- amorphous TiSi2O6, one NO molecule, at one cell's lowest site, centred 2.92 Å from the nearest atom of the undisturbed glass, closest contact N to O 2.69 Å: r2SCAN on r2SCAN+rVV10 geometries (remark: not checked against measurements; a learned potential made the glass; the search can miss sites where the gas takes an electron or reacts) solution energy (from the free gas, negative if bound) -0.15 eV